Computed values

According to AM05, the TiSnO4 (100) surface (I-4m2) (7.8 Å film) has a surface energy of 0.63 J/m2.

At the DFT (r2SCAN) level, the Ta3Ti (110) surface (Fm-3m) (4.7 Å film) shows a surface energy of 2.35 J/m2.